Computed values

Compound; Space group; Case; Functional; Electronic density of states near the Fermi level (within about 0.2 eV) [states/eV per atom]
Pt4AgCu5; P4/mmm; (101) slab, 5.4 Å thin film; HSE06; 0.430
RhPtGe; F-43m; (110) surface, 4.1 Å film; PBEsol; 1.133